LDA run on Ir2ZnAl (Fm-3m) (remark: doubtful: it includes the strain energy of another functional's geometry) finished: ΔH_f = -0.60 eV/atom
HSE06 run on Co2PtPdSi2 (P4mm) (remark: doubtful: it includes the strain energy of another functional's geometry) finished: ΔH_f = -0.44 eV/atom
r²SCAN+SOC run on ScSnTe (P4/nmm) finished: ΔH_f = -0.87 eV/atom
r²SCAN run on CoIrAl2O8 (Immm, No. 71) finished: ΔH_f = -1.85 eV/atom
r²SCAN+SOC run on HfPt2 (I4/mmm, No. 139) (remark: doubtful: it includes the strain energy of another functional's geometry) finished: ΔH_f = -1.07 eV/atom
SG4 run on BaTeS3 (Pnma) (remark: doubtful: it includes the strain energy of another functional's geometry) finished: ΔH_f = -0.87 eV/atom
LDA run on PbCd3Se2S2 (Cm) finished: ΔH_f = -0.54 eV/atom
LDA run on CaIrIn4 (Pmma, No. 51) finished: ΔH_f = -0.40 eV/atom
SCAN+rVV10 run on ordered Sn1.5Si0.5Se3O (C222, No. 21) (remark: doubtful: it includes the strain energy of another functional's geometry) finished: ΔH_f = -0.46 eV/atom
LDA run on In2PbF4 (I4/mmm, No. 139) finished: ΔH_f = -2.06 eV/atom
HSE06 run on β-MoGe2 (I4/mmm) (remark: doubtful: it includes the strain energy of another functional's geometry) finished: ΔH_f = -0.18 eV/atom
PBEsol run on Bi3Te2Se2 (C2/m, No. 12) finished: ΔH_f = -0.24 eV/atom
r²SCAN run on Sr3Pb2Nb4O15 (P3m1, No. 156) finished: ΔH_f = -2.88 eV/atom
HSE06 run on Zr4C3O (Cmmm) finished: ΔH_f = -1.51 eV/atom
PBEsol run on Sn2Ge4Te5S (Pm, No. 6) finished: ΔH_f = -0.13 eV/atom
PBEsol run on ordered SrTa0.5Nb0.5O3 (Fm-3m, No. 225) finished: ΔH_f = -2.95 eV/atom
PBEsol run on Rh2Co5 (R-3m, No. 166) finished: ΔH_f = 0.09 eV/atom
LDA run on Hf3Ga3AlTl5 (F222, No. 22) (remark: doubtful: it includes the strain energy of another functional's geometry) finished: ΔH_f = -0.03 eV/atom
r²SCAN run on alpha-PbO2-type SnO2 finished: ΔH_f = -1.89 eV/atom; vs observed: SnO2 (cassiterite, P42/mnm): formation enthalpy -2.01 eV/atom (298 K)
MACE-MPA-0 (machine-learned potential) run on CoMoAs2 (P63/mmc) finished: ΔH_f = -0.27 eV/atom
PBEsol run on ordered Hf0.5Ti0.5NiSi0.25Ge0.75 (Cm, No. 8) finished: ΔH_f = -0.78 eV/atom
rev-vdW-DF2 run on IrPt2Sn4 (R-3m) (remark: doubtful: it includes the strain energy of another functional's geometry) finished: ΔH_f = -0.21 eV/atom
r²SCAN run on Ag5SF4 (I4/m, No. 87) (remark: doubtful: it includes the strain energy of another functional's geometry) finished: ΔH_f = -0.99 eV/atom
r²SCAN+D3(BJ)-ATM+SOC run on KAcCl4 (P4/mmm, No. 123) finished: ΔH_f = -2.73 eV/atom